NO adsorbed on Si-terminated CoSi2(111) precovered with 2.7 Co per nm², 1.12 nm² cell by rev-vdW-DF2 (remark: this method missed its lab check on clean surfaces; the program warned about an electronic state) -> adsorption energy (negative if bound) -2.89 eV, change in adsorption energy from the clean surface (positive if weaker) -1.15 eV
HCN on a NiSi(010) surface terminated by both Ni and Si atoms (indexed with b < a < c) by r2SCAN+rVV10//rev-vdW-DF2 (remark: the same calculation in rev-vdW-DF2 missed its lab check) -> adsorption energy (negative if bound) -2.07 eV, formation energy (against CH4(g), NH3(g) and H2(g)) 1.52 eV
RuCp2 adsorbed on α-quartz SiO2(0001) with 9.7 geminal silanols per nm², coverage 0.70 per nm², intact by RPA@PBEsol//r2SCAN+rVV10 (remark: not checked against measurements) -> adsorption energy (negative if bound) -0.36 eV
SiH3I adsorbed on Si-terminated PtSi(011) (axes b < a < c) by RPBE//rev-vdW-DF2 (remark: the same calculation in rev-vdW-DF2 missed its lab check) -> adsorption energy (negative if bound) 0.19 eV, formation energy (against SiH4(g), HI(g) and H2(g)) -0.43 eV